Calculated properties

Calculations on pyrite-type platinum dibismuthide (space group Pa-3) with r²SCAN yield an E_form of -0.26 eV atom⁻¹.
With GGA-PBEsol, we obtain for Al2O6PbSr (space group P4/mmm) a lattice constant a of 3.781 Å, a cell parameter along the c axis of 7.505 Å, a crystal density of 6.883 g/cm³, an average nearest-neighbor distance of 2.036 Å, a d_min(Pb–first shell) of 2.621 Å and a distance from Pb to its farthest first-shell neighbor of 2.674 Å.